Computed values

MgCd2OsO6 (P21/c) / r2SCAN / EFG tensor eigenvalue Vzz for Os -18.3 ×10²¹ V/m² / EFG asymmetry parameter η at the Os site 0.47 / magnitude of the Os quadrupole coupling constant 380 MHz / maximum osmium nuclear quadrupole resonance (NQR) frequency 197 MHz